First-principles data

- C6H13O3P (space group P2_1/m): HSE06 hybrid DFT calculated min. direct gap 7.59 eV, calculated Eg (with SOC) 7.40 eV
- Ti2PdAs2 (space group P63/mmc): r2SCAN meta-GGA EFG tensor eigenvalue Vzz for Ti -0.74 ×10²¹ V/m², EFG asymmetry parameter η at the Ti site 0.00, magnitude of the Ti quadrupole coupling constant 4.41 MHz, highest ν_NQR(Ti) 0.945 MHz
- CsNaSnI6 (space group P312): r2SCAN+rVV10 EFG tensor eigenvalue Vzz for Cs -4.11 ×10²¹ V/m², EFG asymmetry parameter η at the Cs site 0.00, magnitude of the Cs quadrupole coupling constant 0.341 MHz, highest ν_NQR(Cs) 0.073 MHz, EFG tensor eigenvalue Vzz for Na 0.165 ×10²¹ V/m², EFG asymmetry parameter η at the Na site 0.00
- Sr2Au3Al (space group Pmm2): r2SCAN meta-GGA wavelength of the reflectance dip 570 nm, reflectivity at the dip 46 %
- MnRu5Al6 (space group Cmmm): r2SCAN meta-GGA G 119 GPa, Young modulus 297 GPa, Poisson's ratio (μ) 0.25, ρ_calc 7.46 g/cm3, modulus of hydrostatic compression 195 GPa, elastic anisotropy (universal index) 0.11
- Cs3Ag3Ta2S8 (space group C2): r2SCAN+rVV10 shifted to the HSE06 gap direct optical absorption onset E_onset at 1 μm⁻¹ 3.46 eV, calculated blueshift of the absorption onset from the bandgap 0.35 eV, direct optical absorption onset E_onset at 10 μm⁻¹ 3.53 eV, direct-transition absorption coefficient α(589 nm) 0.00 per μm, maximum theoretical PV efficiency for a 0.5-micrometer-thick absorber (direct absorption only) 1.4 %
- SrCa(CO3)2 (space group C2/c): r2SCAN meta-GGA E_f -2.43 eV atom⁻¹
- Zr4Sb3 (space group I-43d): r2SCAN meta-GGA bulk modulus B 111 GPa
- Ti2Rh3Zn (space group P4/mmm): r2SCAN meta-GGA 3d orbital population per Ti atom (occupied states) 2.7, band center ε_3d − EF of occupied Ti states -3.13 eV, 4d orbital population per Rh atom (occupied states) 8.4, band center ε_4d − EF of occupied Rh states -3.43 eV, 3d orbital population per Zn atom (occupied states) 10, band center ε_3d − EF of occupied Zn states -7.62 eV
- Dy2MoO6 (dysprosium oxymolybdate) (space group C2/c): r2SCAN meta-GGA G 59.0 GPa, Young modulus 154 GPa, Poisson's ratio (μ) 0.30, ρ_calc 7.53 g/cm3, modulus of hydrostatic compression 129 GPa, elastic anisotropy (universal index) 0.51
- BaNi2F6 (space group P-31m): HSE06 hybrid DFT calculated bandgap energy 6.18 eV
- AuAsS (space group Pca2_1): HSE06 hybrid DFT calculated bandgap energy 0.85 eV
- Ca2AgGe (space group Fm-3m): r2SCAN meta-GGA average net Bader charge per Ca atom 1.35 e, average net Bader charge per Ag atom -0.96 e, average net Bader charge per Ge atom -1.74 e
- TiNb2O7 (titanium niobate) (space group Cm): r2SCAN meta-GGA mean atomic volume 13.4 A^3/atom
- C15H9Br3N2O2 (space group P1): r2SCAN+rVV10 shortest H–O bond length 1.03 Å, shortest C–H bond length 1.08 Å, shortest C–O bond length 1.22 Å, shortest C–N bond length 1.30 Å, shortest C–C bond length 1.38 Å, shortest C–Br bond length 1.88 Å
- Mg6GaAl (space group P4/mmm): r2SCAN meta-GGA shortest Mg–Al bond length 3.06 Å, shortest Mg–Ga bond length 3.06 Å, shortest Mg–Mg bond length 3.06 Å